Simulation summary

Calculations on TiVW (P4/nmm) with DFT-PBEsol yield a DOS within ~0.2 eV of E_F of 1.467 states/eV per atom, an isotropic shear modulus μ (Hill approximation) of 41.11 GPa, an isotropic Young's modulus in the Voigt–Reuss–Hill (VRH) scheme of 114.7 GPa, a C11 of 295.8 GPa, a C12 of 126.7 GPa and a C13 of 135.7 GPa. With DFT-PBEsol, we obtain for the (101) surface of Mn2FeB2 (P4/mbm) (6.4 Å film) a net magnetic moment μ of 0.99 Bohr magnetons per atom. Calculations on a neutral Mo-on-As antisite (site 1 of 2) in As₃Mo₃Rb₂ (P6̄m2) (32-atom simulation cell) with DFT-HSE06 yield a DOS within ~0.4 eV of E_F of 0.290 states/eV per atom. Calculations on Al₂Cu₃Ti(101̄0) (P6₃/mmc) (3.5 Å slab) with PBEsol+DMFT yield a largest local d moment surviving at long times in the paramagnet of 0.609 Bohr magnetons, a max. instantaneous d moment of 1.767 Bohr magnetons and a QP mass enhancement of 1.369. Calculations on Ga₆Sr (P4/nbm) with DFT-PBEsol yield a DOS within ~0.4 eV of E_F of 0.261 states/eV per atom. Calculations on Cd-site Cu (site 2 of 3) in Cd₃Te₇Zn₄ (R3m) (substituted fraction x = 1/9) with DFT-r2SCAN (remark: doubtful: the moment doesn't fit the electron count, so bands are partly filled on this k-mesh) yield a total spin moment per cell of 0.556 Bohr magnetons and a maximum spin magnetic moment on a single atom of 0.113 Bohr magnetons. Calculations on vanadium-site Mn in Mo₂N₄TiV (P3m1) (substituted fraction x = 1/4) with r2SCAN+rVV10 yield a ΔE_sub of 1.73 eV. Calculations on Ir₂TaTi(1 1 0) (P4/mmm) (10.2 Å slab) with DFT-HSE06 (remark: doubtful: it includes the strain energy of another functional's geometry) yield a specific surface energy of 2.85 J/m^2. With DFT-PBEsol, we obtain for Ca2BiAs (P4/mmm) an enthalpy of formation of -0.88 eV atom⁻¹. Calculations on a neutral Sr monovacancy in Se₂Sr (C2/c) (24-atom simulation cell) with DFT-HSE06 yield a calculated largest E_g near the Fermi energy of 1.380 eV and a calculated electronic gap between occupied and empty levels of 0.000 eV. Calculations on Pb₃Se₂Sn₂Te₃ (C2/m) with MVS (remark: doubtful) yield a CBM effective mass of 0.17 m_0. With DFT (LDA), we obtain for A15 GeV₃ (Pm3̄n) a DOS within ~0.4 eV of E_F of 1.311 states/eV per atom. Calculations on HfPo(112̄0) (P6₃/mmc) (7.4 Å slab) with DFT-HSE06 yield a calculated E_gap of 0.00 eV. Calculations on Al₃Mn₄Ta (P4/mmm) with MACE-MPA-0 (machine-learned potential) yield a frequency of the lowest Γ-point optical mode (negative values denote imaginary frequencies) of 92.05 cm⁻¹. With DFT-r2SCAN, we obtain for a film with its surfaces parallel to the (010) planes of thallium fluoride (approximately 9 Å thick, with In on the outermost Tl sites) a calculated E_gap of 2.71 eV. Calculations on AgBa₂ (Pnma) with DFT-PBEsol yield a DOS within ~0.4 eV of E_F of 1.139 states/eV per atom. With r2SCAN+SOC, we obtain for SnZr₃(0 0 1) (Cmcm) (7.7 Å slab) a calculated E_gap of 0.00 eV. In the lab, bulk SnZr3 (A15, Pm-3n) shows a band gap of 0 eV (a metal, no gap). With PBEsol+D3(BJ), we obtain for cadmium telluride(1 1 0) (Pnma) (7.9 Å slab) a calculated lowest direct bandgap of 1.492 eV. Measurements on bulk CdTe (sphalerite, F-43m) find a band gap of 1.5 eV (at Γ). Calculations on AlGa₂N₂P (P3m1) with DFT-HSE06 yield a DOS within ~0.4 eV of E_F of 0.050 states/eV per atom. Calculations on Cl-site F in ClI₂Zr (Amm2) (F doping level: 25%) with r2SCAN+D3(BJ) yield a unit-cell parameter a of 6.305 Å, a b of 12.53 Å, a c-axis lattice parameter of 7.386 Å, an average distance from the dopant site to its 2 nearest neighbors of 2.148 Å and a relative change in volume per atom of 0.648 %. Calculations on a neutral S monovacancy (site 1 of 3) in Hf₄MgS₈ (C2/m) (26-atom simulation cell) with AM05 yield a DOS within ~0.4 eV of E_F of 0.409 states/eV per atom. With HISS, we obtain for TaW(3 1 1) (Fd3̄m) (7.7 Å slab) (remark: doubtful: it includes the strain energy of another functional's geometry) a specific surface energy of 3.85 J/m^2. Calculations on P-site Ge in thallium(I) phosphate (P6₃) (substituted fraction x = 1/4) with mBEEF (remark: doubtful: it includes the strain energy of another functional's geometry) yield a ΔE_sub of 4.95 eV. With DFT-r2SCAN, we obtain for the (110) surface of TiRuPtAl (P4mm) (4.4 Å film) a work function Φ of 4.66 eV. With DFT (LDA), we obtain for CMo₃P (Cmcm) a DOS within ~0.4 eV of E_F of 0.693 states/eV per atom. Calculations on Li substituting for V in tetragonal zircon BiVO4 (I41/amd) (1 in 6) with DFT-HSE06 yield a calculated largest E_g near the Fermi energy of 1.996 eV and a calculated electronic gap between occupied and empty levels of 1.996 eV. With vdW-DF3-opt2, we obtain for AgCl₆Cs₂Ga(1 1 0) (Fm3̄m) (14.3 Å slab) an ionization potential of 6.66 eV. With DFT-r2SCAN, we obtain for a neutral Ta monovacancy (site 1 of 2) in ordered Ta₀.₅Nb₀.₅N (P6̄2m) (36 atoms per supercell, pure elements as reference) a defect formation energy of 3.62 eV. With DFT-HSE06, we obtain for ordered InP₀.₈As₀.₂(1 0 0) (I4̄) (14.0 Å slab) an electron affinity of 3.31 eV. Calculations on Mo₂PtTi₃(1 1 0) (P4/mmm) (8.9 Å slab) with DFT-HSE06 yield a DOS within ~0.2 eV of E_F of 0.779 states/eV per atom. With r2SCAN+D3(BJ)-ATM, we obtain for Zn-site Li in Rh₉W₂Zn (P4/mmm) (substituted fraction x = 1/4) a ΔE_sub of 0.51 eV. With DFT-r2SCAN, we obtain for Rh-site Y in A15 Cr₃Rh (Y doping level: 25%) a DOS within ~0.4 eV of E_F of 1.131 states/eV per atom.